Calculated properties

According to r²SCAN+rVV10, Ni2PdO6 [P-31m] has a magnetic moment of 0.00 μB/atom.